Simulation summary

PBEsol predicts that Zn substituting for Al in Li2AgAl (space group F-43m) (1 in 8) has an average DOS within approximately ±0.4 eV of the Fermi level of 0.331 states/eV per atom.
PBEsol gives the (110) face of alpha-cesium chloride (film thickness 8.6 Å) a theoretical Eg^dir of 4.391 eV. Measurements on bulk CsCl (Pm-3m) find a band gap of 8.3 eV.
LDA gives the (0001) face of C40 niobium disilicide (film thickness 10.9 Å) an electron work function of 4.32 eV. As measured, NbSi2 (P6222) has a work function of 4.34 eV.
RPBE predicts that the (11-20) surface of wurtzite InN (space group P63mc) (8.8 Å film) has a theoretical energy gap of 0.45 eV. As measured, bulk InN (P63mc) has a band gap of 0.7 eV (300 K, direct).